Crystal, Case, Method, Remark, Result
"barium-doped ZrO2 in the polar Pca2_1 phase, Ba on 3.12% of cation sites with compensating V_O on 1.56% of O sites", "(111) epitaxial film, biaxial strain of -3%, alloy modelled by one Zr31BaO63 SQS, spatially uniform switching by oxygen transit through the metal planes, via Pbcm", r2SCAN+rVV10, -, volume per cation site (at the transition state) 32.61 Å³; calculated band gap (at the transition state) 3.98 eV
polar orthorhombic (Pca21) Hf0.5Zr0.5O2 with Al on 12.5% of the cation sites and F on 6.25% of the anion sites, "unstressed, one Hf14Zr14Al4O60F4 SQS, uniform polarization inversion, SA-type oxygen displacement across the cation planes, Pbcm structure on the path", r2SCAN+rVV10, a more distorted form of the stress-free polar phase is lower, volume per cation site (at the transition state) 32.15 Å³; calculated band gap (at the transition state) 4.33 eV
"column-ordered Sc-substituted AlN (50% of cations, whole columns along c) in the layered hexagonal structure with the buckling fixed at zero", "no external stress, supercell composition Al24Sc24N48", r2SCAN+rVV10, -, volume per cation site 23.06 Å³; c/a ratio 1.256
"calcium-doped Hf0.5Zr0.5O2 in the polar Pca2_1 phase, Ca on 3.12% of cation sites with compensating V_O on 1.56% of O sites", "(001) film, in-plane biaxial strain -2%, a single quasi-random Zr16Hf15CaO63 configuration, best (lowest) unconstrained path found for reversing P in 32 f.u.", r2SCAN+rVV10, -, volume per cation site (at the transition state) 32.96 Å³; calculated band gap (at the transition state) 4.17 eV
antipolar orthorhombic (Pbca) HfO2 doped with 3.12 cat.% C, "unstressed, disorder represented by a single Hf31CO64 quasirandom cell", r2SCAN+rVV10, -, volume per cation site 32.95 Å³
non-polar orthorhombic HfO2 (space group Pbcn) doped with 6.25 cat.% Er and charge-balanced by oxygen vacancies on 1.56% of oxygen sites, "unstressed, disorder represented by a single Hf30Er2O63 quasirandom cell", r2SCAN+rVV10, -, volume per cation site 36.42 Å³
antipolar orthorhombic Pbca Hf0.5Zr0.5O2 with a gallium cation fraction of 6.25% and a compensating oxygen-vacancy concentration of 1.56% of O sites, "+3% biaxial strain relative to the polar phase's (111) plane, lowest-energy orientation for this phase, one Hf15Zr15Ga2O63 SQS cell", r2SCAN+rVV10, -, volume per cation site 34.22 Å³; mean in-plane stress (positive if tensile) 9.6 GPa
"Al0.75Sc0.25N (wurtzite), Ga content 33.3% of cation sites", "unstressed, disorder represented by a single Al20Ga16Sc12N48 quasirandom cell", r2SCAN+rVV10, -, volume per cation site 23.14 Å³; c/a ratio 1.574; mean internal parameter u 0.3866
rock salt Al0.75Sc0.25N with La on 2.08% of the cation sites, "stress-free, one quasi-random Al35Sc12LaN48 cell", r2SCAN+rVV10, -, volume per cation site 18.64 Å³
wurtzite AlN with Ti on 4.17% of the cation sites and C on 4.17% of the anion sites, "fully relaxed, one Al46Ti2C2N46 SQS, uniform switching through the layered hexagonal (P6_3/mmc) structure", r2SCAN+rVV10, -, volume per cation site (at the transition state) 19.85 Å³; c/a ratio (at the transition state) 1.307; calculated band gap (at the transition state) 2.38 eV
t-phase HfO2 (P42/nmc) with 6.25% Ba (cation-site basis) and 3.12% compensating O vacancies (O-site basis), "0% biaxial strain relative to the polar phase's (001) plane, lowest-energy orientation for this phase, one Hf30Ba2O62 SQS cell", r2SCAN+rVV10, "the tetragonal cell is distorted, and is tetragonal only on average", volume per cation site 33.79 Å³; mean in-plane stress (positive if tensile) -1.4 GPa
"orthorhombic antipolar ZrO2 (space group No. 61, Pbca) containing yttrium on 12.5% and tantalum on 12.5% of its cation sites", "unstressed, disorder represented by a single Zr24Y4Ta4O64 quasirandom cell", r2SCAN+rVV10, -, volume per cation site 33.84 Å³